{"compound": "tetragonal ordered LiMg0.5Zn0.5As", "space_group": "P-4m2, #115", "method": "DFT-HSE06", "calculated band gap [eV]": 1.81}
{"compound": "Lu4Au3Li", "space_group": "P4/mmm", "method": "LDA+SOC", "remark": "doubtful: it includes the strain energy of another functional's geometry", "formation energy [eV/atom]": -0.63}
{"compound": "orthorhombic RbNaAuBi", "space_group": "Ama2, #40", "method": "DFT-HSE06", "volume [Å³/atom]": 34.4}
{"compound": "rhombohedral LaAgSeTe", "space_group": "R-3m, #166", "method": "SevenNet-l3i5 (machine-learned potential)", "remark": "without LO-TO splitting", "highest zone-center phonon frequency [cm-1]": 159}